DFT results

Task: estimate the rev-vdW-DF2 result for AlH2Cl adsorbed on Al/Cu-terminated θ-CuAl2(101).
Answer: minimum bond length from adsorbed-species aluminum to surface copper 2.42 Å, shortest Al_ads–Al_surf distance 2.75 Å, minimum bond length from adsorbed-species hydrogen to surface aluminum 1.77 Å, adsorbate Al–Cl bond length 2.12 Å and max. Al-H bond length (adsorbate) 1.75 Å

Q: What does rev-vdW-DF2 give for AlH(hfac) adsorbed on Al/Cu-terminated η2-CuAl(001) (axes b < c < a) (hfac: hexafluoroacetylacetonate) (remark: some starts fell apart, so it may be short-lived)?
A: The minimum bond length from adsorbed-species aluminum to surface copper is 2.38 Å, the shortest Al_ads–Al_surf distance is 2.90 Å, the minimum bond length from adsorbed-species oxygen to surface aluminum is 1.91 Å, the minimum bond length from adsorbed-species carbon to surface aluminum is 2.17 Å, the adsorbate Al–H bond length is 1.58 Å and the max. Al-O bond length (adsorbate) is 1.90 Å.